Computed values

| compound | space group | system | method | computed smallest direct gap [eV] |
|---|---|---|---|---|
| Cl₂CsK | No. 166 | pressure: 2 GPa | HSE06@PBE | 6.635 |
| H₂KLiS₂ | No. 115 | - | PBE0@PBE | 4.931 |
| HfZrF8 | C222 | - | HSE06@PBE | 8.474 |
| smithsonite (ZnCO3) | R-3c | - | HSE06@PBE | 6.573 |